DFT results

Ga1 N6 Sc5 (space group No. 47)
functional: LDA
remark: doubtful: it includes the strain energy of another functional's geometry
heat of formation: -1.98 eV/atom

K2YO6I (space group Fm-3m)
functional: BLYP
heat of formation: -1.67 eV/atom

Lu2 O12 Sc4 Ta1 (space group No. 1)
functional: HSE06
heat of formation: -3.41 eV/atom

Ta1 Ti1 (space group No. 11)
functional: HSE06
remark: doubtful: it includes the strain energy of another functional's geometry
heat of formation: 0.09 eV/atom

Al1 P1 S1 Si1 (space group No. 156)
functional: PET-MAD-S 1.6+D3(BJ) (machine-learned potential)
heat of formation: -0.62 eV/atom

In1 O4 P1 (space group No. 82)
functional: HSE06
heat of formation: -2.12 eV/atom

C2 Nb2 Ti1 (space group No. 166)
functional: r2SCAN
heat of formation: -0.82 eV/atom

Mg1 Pb2 S2 Se1 (space group No. 164)
functional: r2SCAN
heat of formation: -0.94 eV/atom

h-ScRuSi
functional: MS1
remark: doubtful: it includes the strain energy of another functional's geometry
heat of formation: -0.87 eV/atom

Pb3HgSe2Te2 (space group R-3m)
functional: r²SCAN+rVV10
heat of formation: -0.42 eV/atom

C1 N3 Nb1 Zr3 (space group No. 38)
functional: PBEsol
heat of formation: -1.54 eV/atom

Ir1 Mo2 Ni1 (space group No. 123)
functional: r2SCAN
heat of formation: -0.14 eV/atom

Ag4 Ti3 Zr1 (space group No. 99)
functional: PET-MAD-S 1.6 (machine-learned potential)
heat of formation: -0.05 eV/atom

Ba3S2Se (space group P-3m1)
functional: MS-B86bl
heat of formation: -2.16 eV/atom

Ca1 F6 He2 Sn1 (space group No. 225)
functional: r2SCAN
heat of formation: -2.66 eV/atom

In2GaAlP3Sb (space group Cm)
functional: LDA
remark: doubtful: it includes the strain energy of another functional's geometry
heat of formation: -0.23 eV/atom

Ba1 Sr1 Te2 (space group No. 160)
functional: PBEsol
heat of formation: -1.70 eV/atom

Lu4 N2 S1 Se1 Te1 (space group No. 8)
functional: PET-MAD-S 1.6 (machine-learned potential)
heat of formation: -1.96 eV/atom

Cd1 Hg1 Te5 Zn3 (space group No. 44)
functional: AM05
remark: doubtful: it includes the strain energy of another functional's geometry
heat of formation: -0.35 eV/atom

Mo1 S1 Te1 (space group No. 187)
functional: vdW-DF3-opt2
heat of formation: -0.58 eV/atom

CaMgZn2Al (space group I-4m2)
functional: HSE06
remark: doubtful: it includes the strain energy of another functional's geometry
heat of formation: -0.19 eV/atom

RbTaO3 (space group R-3)
functional: revTPSS
remark: doubtful: it includes the strain energy of another functional's geometry
heat of formation: -2.56 eV/atom

Cd1 P2 Rb4 (space group No. 166)
functional: HSE06
heat of formation: -0.35 eV/atom

Ir5 Mo1 (space group No. 65)
functional: AM05
remark: doubtful: it includes the strain energy of another functional's geometry
heat of formation: -0.20 eV/atom

Co1 Sc1 Zn1 (space group No. 74)
functional: PBEsol
heat of formation: -0.34 eV/atom

CuNi2Co3 (space group P4/mmm)
functional: HSE06
heat of formation: -0.08 eV/atom

Ga2 Mg1 Se4 (space group No. 111)
functional: r2SCAN
heat of formation: -0.92 eV/atom

C2 Hf1 Nb1 Ta2 (space group No. 2)
functional: HSE06
heat of formation: -0.73 eV/atom

TaPtCu (space group P-6m2)
functional: LDA
heat of formation: -0.40 eV/atom

Ca1 Sc1 Zn4 (space group No. 47)
functional: vdW-DF2
heat of formation: -0.37 eV/atom

Ba2CuZnAl2 (space group P-6m2)
functional: PET-OMAD-S (machine-learned potential)
heat of formation: -0.09 eV/atom

Cr1 Fe2 Ir9 (space group No. 164)
functional: HSE06
heat of formation: -0.16 eV/atom